Crystal & Symmetry & System & Theory & Result \\
\hline
AgCuAuI4 & I-4, tetragonal & - & vdW-DF3-opt2 & density of electronic states g(E) within roughly 0.4 eV on either side of the Fermi level 0.718 states/eV per atom \\
VPdPt & Pmmm & 1 + 1 superlattice & r²SCAN & density of electronic states g(E) within roughly 0.4 eV on either side of the Fermi level 0.731 states/eV per atom; Hill-averaged shear modulus GH 100.6 GPa; isotropic Young's modulus in the Voigt–Reuss–Hill (VRH) scheme 265.1 GPa; ν (Hill average) 0.317; longitudinal sound velocity vl (polycrystalline) 5.240 km s⁻¹; aggregate shear-wave velocity VS 2.710 km s⁻¹ \\
Ti4AlGaO2 & P-3m1 & 2 + 2 superlattice & DFT-LDA & density of electronic states g(E) within roughly 0.4 eV on either side of the Fermi level 0.621 states/eV per atom \\
TaNbS & P4mm, tetragonal & SL with (m, n) = (1, 1) & HSE06+D3(BJ) & density of electronic states g(E) within roughly 0.4 eV on either side of the Fermi level 0.386 states/eV per atom \\